Computed values

When TiO2 in the rutile structure with Ti partially replaced by In and W (2 and 1, respectively, in 16 formula units) (most stable configuration found, cell and ions fully relaxed, P1 symmetry, ideal rutile axes (a ≤ b)) is calculated with PBEsol on r2SCAN+rVV10 geometries (remark: not checked against measurements; the rutile cell can't hold a distortion that may lower it), the mean Born effective charge of W along a is 7.76 e, the mean Born effective charge of W along b is 7.63 e, the mean Born effective charge of W along c is 9.17 e, the mean Born effective charge of O along a is -2.89 e, the mean Born effective charge of O along b is -2.89 e and the mean Born effective charge of O along c is -3.45 e.